Task: estimate the PBE0-D3(BJ)//ωB97X-D3(BJ) result for the gas-phase dissociative electron attachment e⁻ + TaCl4(dmae) → TaCl4 + dmae⁻ (dmae: 2-dimethylaminoethoxo) (remark: not checked against measurements).
Answer: thermochemical threshold energy at 0 K 3.13 eV

Q: What does optB88-vdW//rev-vdW-DF2 give for adsorbed SiN(C(CH3)(NCH(CH3)2))(CH(CH3)2) on CoSi(100) (Co/Si termination) (remark: the same calculation in rev-vdW-DF2 missed its lab check)?
A: The formation energy (against CH4(g), NH3(g), SiH4(g) and H2(g)) is 4.81 eV.

Task: estimate the ωB97X-D3(BJ) result for the transition state of the gas-phase reaction WF6 + SiH(OSiH3)3 → W(Si(OSiH3)3)F5 + HF (singlet path; second reactant: a molecular model of a hydride; surface modeled: silica).
Answer: magnitude of the imaginary frequency 1037 cm-1, W-H distance (additional bond between the two reactants) 1.95 Å, W-H Mayer bond order (additional bond between the two reactants) 0.24, F-Si distance (additional bond between the two reactants) 2.28 Å, F-Si Mayer bond order (additional bond between the two reactants) 0.17 and total Hirshfeld charge on the first reactant's atoms -0.10 e

Task: estimate the ωB97M-V//ωB97X-D3(BJ) result for the gas-phase dissociative ionization e⁻ + Mo(CO)3(CNMe) → Mo(CO)3 + CNMe⁺ + 2 e⁻ (CNMe: methyl isocyanide) (remark: not checked against measurements).
Answer: thermochemical threshold energy at 0 K 13.09 eV

Task: estimate the r2SCAN meta-GGA result for an In atom (with a share of the trapped electrons; neighbours O at 2.13, 2.16, 2.23 and 2.34 Å; nearest metal Ga at 2.55 Å; 1.88 Å from the defect) at an O vacancy (charge 0; the missing O was bonded to 1 In, 1 Ga and 2 Zn; nearest metals Ga at 1.7 Å, In at 1.9 Å, Zn at 2.4 Å, Zn at 2.9 Å and Zn at 2.9 Å) in amorphous indium gallium zinc oxide with an atomic ratio of In:Ga:Zn = 3:1:2 (remark: such values missed their lab check, which had only other elements; a learned potential made the glass; includes a lasting rearrangement of the glass; the sign means little, as η is near 1).
Answer: quadrupole coupling C_Q of ¹¹⁵In 357 MHz and field-gradient asymmetry η 0.89

Q: What does a collision-limit estimate on r²SCAN-D4//PBE0-D3(BJ) give for the gas-phase reaction ReO3(NEt2) → ReO3 + NEt2 (remark: not checked against measurements)?
A: The log10 of an upper bound on the high-pressure rate constant in s⁻¹ (200 °C) is -19.1, the log10 of an upper bound on the high-pressure rate constant in s⁻¹ (300 °C) is -12.4 and the log10 of an upper bound on the high-pressure rate constant in s⁻¹ (400 °C) is -7.7.

Task: estimate the r²SCAN+rVV10 result for a bilayer of WSSe (Se-W-S from the bottom) on WSSe (S-W-Se from the bottom) sliding from AbA BcB to AbA CaC stacking (sites lettered from the bottom, anions in capitals) (remark: this method missed its lab check).
Answer: width of a shear domain wall (Frenkel-Kontorova model) 4.74 nm

Task: estimate the PBEsol on r²SCAN+rVV10 geometries result for the Pt(111)/w-Al0.67Sc0.33N(0001)/Pt(111) capacitor in short circuit (8 cation planes thick, ordered alloy with zigzag chains of the rarer cation, fcc Pt strained to fit the film, abrupt single-domain model, with 2/3 N added for each outermost cation at its top interface, polarized toward the top interface) (remark: the same calculation in HSE06 missed its lab check).
Answer: electron barrier (interface that the polarization points away from) 1.49 eV, electron barrier (interface that the polarization points toward) 1.87 eV, hole barrier (interface that the polarization points away from) 1.32 eV and hole barrier (interface that the polarization points toward) 0.94 eV

Task: estimate the RPBE result for HI on the bare iridium (111) surface (coverage 0.98 per nm², intact) (remark: the same calculation in r2SCAN+rVV10 missed its lab check; at best metastable, as a reacted form is lower in r2SCAN+rVV10).
Answer: adsorption energy (negative if bound) -0.09 eV

Task: estimate the ωB97M-V//ωB97X-D3(BJ) result for gaseous Pt(CO)2(SMe2) (name: dicarbonyl(dimethyl sulfide)platinum).
Answer: change in the cation's energy on relaxing from the neutral's geometry -0.87 eV and change in the anion's energy on relaxing from the neutral's geometry -0.12 eV

Q: What does r²SCAN on HSE06 geometries give for the complex formed by an oxygen-site vacancy and aluminum substituting for hafnium in m-hafnium(IV) oxide (charge +2, spin 1/2, on the O site with 3 Hf at a mean 2.08 Å, about C1 symmetry, nucleus: O with 1 Al at 1.86 Å and 1 Hf at 2.13 Å, with the most spin) (remark: in a test radical the isotropic part was over 25% off the all-electron value)?
A: The isotropic ¹⁷O hyperfine coupling a is -96.3 MHz and the axial ¹⁷O hyperfine coupling b (A∥ = a + 2b) is -115 MHz.

Task: estimate the r2SCAN meta-GGA result for P-4m2 Si3Ge with 2.5×10²⁰ In atoms/cm³ occupying 0.694% of the Si positions (ordered alloy, periodic array of neutral dopants, site beside 2 Si and 2 Ge, at the undoped r2SCAN lattice, site symmetry mm2, no spin-orbit coupling) (remark: not checked against measurements; another form is close in energy, and other methods may prefer it).
Answer: dopant scattering potential for holes (rms matrix element times cell volume, between states 0.40 Å⁻¹ apart and 0.08 eV from the band edge) 300 eV Å³

Task: estimate the r²SCAN+rVV10 result for a surface Al atom (bonded to 3 O, and to Cl of the adsorbate; 0.1 Å below the adsorbate-free surface's top heavy atom) beside reacted HCl (split into Cl (on Al) and H (on O)) on clean a-Al2O3 slab (coverage 0.90 per nm²) (remark: one small patch, and a learned potential made the glass; other products may be lower).
Answer: shortest bond length Al-O 1.71 Å, longest bond length Al-O 1.83 Å and bond length Al-Cl (to the adsorbate) 2.12 Å

Task: estimate the a collision-limit estimate on ωB97M-V//PBE0-D3(BJ) result for the gas-phase reaction AlMe2(Me-amd) → AlMe2 + Me-amd (Me-amd: N,N'-dimethylacetamidinato) (remark: not checked against measurements).
Answer: log10 of an upper bound on the high-pressure rate constant in s⁻¹ (200 °C) -36.0, log10 of an upper bound on the high-pressure rate constant in s⁻¹ (300 °C) -26.3 and log10 of an upper bound on the high-pressure rate constant in s⁻¹ (400 °C) -19.4

Q: What does r²SCAN+rVV10 give for BF3 on mono-H-terminated Si(100)-(2×1), both dimer atoms carrying one H each (coverage 0.85 per nm², intact)?
A: The deformation energy of the surface is 0.00 eV, the deformation energy of the adsorbate is 0.01 eV, the interaction energy of the deformed adsorbate and surface is -0.23 eV, the nonlocal dispersion term of the adsorption energy is -0.14 eV, the zero-point energy change on adsorption is 0.01 eV and the highest harmonic wavenumber of the adsorbate is 1453 cm-1.

Q: What does ωB97X-D3(BJ) give for gaseous WCl3(NH2) (name: amidotrichlorotungsten)?
A: The Hirshfeld charge on the W atom is 0.51 e, the least positive Hirshfeld charge on one Cl atom is -0.17 e, the most positive Hirshfeld charge on one Cl atom is -0.16 e, the Hirshfeld charge on the amido ligand is -0.02 e, the Hirshfeld spin population on the W atom is 1.54 and the lowest Hirshfeld spin population on one Cl atom is 0.10.

Q: What does rev-vdW-DF2 give for the reaction Ta(CH3NCH2)(N(CH3)2)* → Ta(N(CH3)2)* + CH3NCH2* on Si-terminated TaSi2(10-12) (remark: this method puts whole depositions too far uphill)?
A: The reaction energy (each species adsorbed separately) is 0.10 eV.

Q: What does r2SCAN meta-GGA give for H_i in amorphous InGaZnO4 (charge -1, with H bonded to In at 1.73 Å, and 2.42 Å from the nearest O) (remark: a learned potential made the glass; this method's wavenumbers just missed their lab check)?
A: The highest harmonic wavenumber of H is 1773 cm-1 and the Bader charge of H is -0.38 e.

Task: estimate the transition-state theory on optB88-vdW//r²SCAN+rVV10 result for the reaction O-H* + HfCl4 → O-HfCl3* + HCl at a full inhibitor layer of (3-aminopropyl)triethoxysilane (bound by APTES + H* → SiC7H18NO2* + C2H6O; 1.4 per nm²), less one molecule per cell, on amorphous SiO2 film surface with an areal OH density of 4.1/nm² (1.45 nm² cell, gas at 10 Pa) (remark: not checked against measurements; one patch of a glass that a learned potential made; the slab has a lower form; with estimated vibrations).
Answer: log10 of the net rate per site in s⁻¹, ignoring competing reactions (150 °C) 3.8, log10 of the net rate per site in s⁻¹, ignoring competing reactions (250 °C) 4.1 and log10 of the net rate per site in s⁻¹, ignoring competing reactions (350 °C) 4.1

Task: estimate the r²SCAN + dilute-defect thermodynamics with r²SCAN vibrations result for an aluminum-site vacancy in Ru2Al3 (I4/mmm) (site of multiplicity 2 and symmetry 4/mmm) (remark: this method missed its lab check on diffusion in compounds; uses lower magnetic states in which it wasn't relaxed).
Answer: log10 of the equilibrium concentration per lattice site at 400 °C (stoichiometric crystal) -27.3, log10 of the equilibrium concentration per lattice site at 400 °C (0.2 at.% excess Al) -32.0 and log10 of the equilibrium concentration per lattice site at 400 °C (0.2 at.% excess Ru) -22.7

Q: What does r2SCAN meta-GGA give for an O atom (bonded to 1 Ga and 3 Zn; 3.02 Å from the defect) at an O vacancy (charge +2; the missing O was bonded to 2 Ga and 2 Zn; nearest metals Zn at 2.4 Å, Ga at 2.4 Å, Zn at 2.5 Å, Ga at 3.0 Å and Zn at 3.1 Å) in amorphous indium gallium zinc oxide with an atomic ratio of In:Ga:Zn = 1:3:6 (remark: not checked against measurements; a learned potential made the glass; without the cell's charged background, about 0.2 eV higher per unit of positive charge; with the core hole its sign may differ)?
A: The initial-state O 1s binding-energy shift (relative to its element's mean in the defect-free film) is -0.05 eV and the initial-state O 1s binding-energy shift (relative to the same atom without the defect) is -0.22 eV.

Q: What does a mean-field microkinetic model on optB88-vdW//rev-vdW-DF2 (worse than guessing on published processes) give for Al3Ta growth by thermal ALD on the aluminum-terminated (110) surface of Al3Ta with TaBr5 as the first precursor and AlH3(N(CH3)3) as the second (doses: 10 Pa for 2 s then 100 Pa for 10 s, with 5 s purges) (remark: this model missed its lab check; some by-products' volatility is assumed; saturation is unsure, as dense layers rebuild the surface; growth, off the film's composition, with solid Ta2H (which is unstable to its elements at 300 °C, and so stands for an impure film) favoured; the co-reactant alone keeps depositing its own metal)?
A: The net Al growth per cycle (100 °C) is 0.21 atoms/nm² and the net Ta growth per cycle (100 °C) is 0.47 atoms/nm².

Q: What does r2SCAN meta-GGA give for Mg on Ga's site in beta-Ga2O3 (C2/m) (on the 4i site with 6 O neighbours at a mean 2.00 Å)?
A: The Bader charge of the Mg atom (defect charge -1) is 1.76 e.

Q: What does r2SCAN meta-GGA give for an O atom (bonded to 1 In and 3 Ga at 1.96 to 2.24 Å) in amorphous indium-gallium oxide (1:2 In:Ga) (defect-free, quenched sample 1) (remark: such values missed their lab check; a learned potential made the glass)?
A: The quadrupole coupling C_Q of ¹⁷O is 3.67 MHz and the field-gradient asymmetry η is 0.54.

Q: What does HISS + transition-state theory with r²SCAN prefactors give for H interstitial in amorphous In-Ga-Zn-O (In:Ga:Zn = 2:1:2) (161-atom sample no. 4) (remark: a learned potential made the glass; the activation energy is too high, to judge by measurements; corrected for the glass's own relaxation)?
A: The activation energy of the defect's diffusivity (charge +1, 100 to 400 °C) is 1.33 eV and the log10 of the diffusivity's Arrhenius prefactor in cm²/s (charge +1, 100 to 400 °C) is -0.5.

Q: What does r2SCAN meta-GGA give for a freestanding 1.43-nm-thick (0001)-oriented thin film of MoP (molybdenum monophosphide) (P-6m2) (9 atomic layers, both faces Mo-terminated, 300 K, current along [11-20], by projection on atomic spheres)?
A: The share of the ballistic conductance (layer 1 from the top, Mo) is 19.5 %, the share of the ballistic conductance (layer 2 from the top, P) is 0.8 %, the share of the ballistic conductance (layer 3 from the top, Mo) is 20.0 %, the share of the ballistic conductance (layer 4 from the top, P) is 1.1 % and the share of the ballistic conductance (layer 5 from the top, Mo) is 17.1 %.

Task: estimate the ωB97M-V//ωB97X-D3(BJ) result for the gas-phase dissociative ionization e⁻ + RhCp(CO)(N2) → Rh(CO)(N2) + Cp⁺ + 2 e⁻ (remark: not checked against measurements).
Answer: thermochemical threshold energy at 0 K 11.38 eV

Task: estimate the unimolecular rate theory on PBE0-D3(BJ) result for gaseous ZrI4 (10 Pa in 100 Pa of N2) (remark: the same calculation in ωB97M-V missed its lab check on main-group rates).
Answer: log10 of an upper bound on the total one-step unimolecular decomposition rate in s⁻¹ (100 °C) -28.5, log10 of an upper bound on the total one-step unimolecular decomposition rate in s⁻¹ (200 °C) -19.2, log10 of an upper bound on the total one-step unimolecular decomposition rate in s⁻¹ (300 °C) -13.4, log10 of an upper bound on the total one-step unimolecular decomposition rate in s⁻¹ (400 °C) -9.4 and temperature at which an upper bound on the total one-step unimolecular decomposition rate reaches 0.01 s⁻¹ 760 °C

Task: estimate the r²SCAN+rVV10 result for the reaction MoCl5 → MoCl5* (between the inhibitors) at a full inhibitor layer of butanethiol (bound by BuSH → C4H9S* + ½ H2; 5.9 per nm²), less one molecule per cell, on bare (110) face of molybdenum (1.54 nm² cell) (remark: not checked against measurements; the inhibitors move aside, over an unknown barrier; the top may be a constrained point on the way into the layer).
Answer: transition-state energy (relative to the separated reactants) -1.65 eV

Q: What does HSE06 ΔSCF on r²SCAN+rVV10 geometries give for a surface Zr atom (bonded to 6 O, and to O of the adsorbate; 1.6 Å below the adsorbate-free surface's top heavy atom) beside intact adsorbed Mo(CO)6 on hydroxylated monoclinic ZrO2(-111), with 4.5 bridging OH per nm² (coverage 0.75 per nm²) (remark: its lab check passed, but had no case like this; less sure for a transition metal in a compound)?
A: The core-level Zr 3d5/2 binding-energy shift (relative to the substrate's own line) is -0.21 eV.

Q: What does r²SCAN + transition-state theory give for H interstitial in amorphous In-Ga-Zn-O (In:Ga:Zn = 3:1:1) (168-atom sample no. 7) (remark: a learned potential made the glass; the activation energy is too high, to judge by measurements)?
A: The activation energy of the defect's diffusivity (charge +1, 100 to 400 °C) is 1.21 eV and the log10 of the diffusivity's Arrhenius prefactor in cm²/s (charge +1, 100 to 400 °C) is -1.3.

Q: What does DFT (PBEsol) give for a nickel-site vacancy in Ni2Al3 (P-3m1) (remark: the same calculation in r2SCAN missed its lab check on diffusion in compounds)?
A: The effective formation energy (stoichiometric crystal at 300 °C) is 0.71 eV.